LuYAl2O6 (Imm2) by MACE-MPA-0+D3(BJ) (machine-learned potential) → shear modulus (Hill average) 88.59 GPa, Young's modulus (Hill average) 229.7 GPa, Poisson's ratio (Hill average) 0.297, longitudinal speed of sound in a polycrystal 6.682 km/s, transverse speed of sound in a polycrystal 3.593 km/s, elastic Debye temperature 554.1 K
ordered ZnTe0.5S0.5 (Cm, no. 8) by B3LYP → calculated smallest direct gap 2.750 eV
cubic Laves phase YPt2 by r²SCAN → Poisson's ratio (Hill average) 0.307, longitudinal speed of sound in a polycrystal 4.404 km/s, transverse speed of sound in a polycrystal 2.326 km/s, elastic Debye temperature 291.7 K
NaCl-type MgSe by PBEsol → density 4.242 g/cm³, mean distance to the nearest neighbour 2.724 Å, lattice constant a 5.448 Å, mean distance from the Mg site to its 6 nearest neighbours 2.724 Å; vs expt.: density 4.21 g/cm³ (rock salt), a = 5.45 Å (rock-salt, 298 K)
SnGeS2Te2 (Pm, no. 6) by LDA → volume 24.3 Å³/atom
LaScAl2O6 (P4/mmm) by PBE (remark: doubtful) → hole mass (harmonic mean over directions) 1.398 m_e
Li10Pr2Fe (Fmmm, no. 69) by PBE → lattice constant a 5.942 Å, lattice constant b 9.478 Å, lattice constant c 19.48 Å
Al2SiO5 (Cmcm, no. 63) by optB88-vdW (remark: doubtful: it includes the strain energy of another functional's geometry) → energy relative to the P-1 structure 94.62 meV/atom
Y2InGaO6 (P-6m2), -1% uniaxial strain along [11-20] by r²SCAN → hole mass (harmonic mean over directions) 1.254 m_e, energy relative to the unstrained cell 0.667 meV/atom, uniaxial stress, positive in tension -1.621 GPa
CsCl-type CsBr by LDA → energy of formation -2.27 eV/atom; vs expt.: formation enthalpy -394.8 kJ/mol (298 K)
Zn3SeTe2 (P3m1, no. 156) by LDA (remark: doubtful: it includes the strain energy of another functional's geometry) → energy of formation -0.44 eV/atom
In3PAs2 (Pmm2, no. 25) by r²SCAN (remark: without LO-TO splitting) → top optical phonon 321 cm-1